DFT results

| Formula | Space group | Method | Result |
|---|---|---|---|
| monoclinic Ni2 Si4 Zr3 | No. 12 | DFT-r2SCAN | minimum nearest-neighbour distance 2.222 angstrom |
| Sr4NiPd3In4 | Pm | DFT-r2SCAN | formation enthalpy -0.61 eV/atom |